{"compound": "TiO2 (rutile phase, 8-f.u. supercell, 1 Ti replaced with Zr)", "system": "(110) film clamped to the lattice of SnO2, space group P1, the ideal rutile cell's axes a ≤ b", "method": "PBEsol", "remark": "not checked against measurements; functionals give different space groups; for one orientation of the dopants; the cell is polar, so this may be a frozen ferroelectric's response; undoped rutile TiO2 comes out much too soft; includes local shifts around the defects", "ionic polarization P_ion (nominal charges) [μC cm⁻²]": 23.7}
{"compound": "perovskite SrTiO3 with 1 Ti replaced by Hf in a supercell of 4 formula units", "system": "(001) film at +3% biaxial strain, space group P2, pseudocubic axes a ≤ b", "method": "r²SCAN+rVV10", "remark": "not checked against measurements; for one orientation of the dopants; the cell is polar, so this may be a frozen ferroelectric's response; omits the quantum motion that keeps real SrTiO3 non-polar; includes local shifts around the defects", "ionic polarization P_ion (nominal charges) [μC cm⁻²]": 24.7}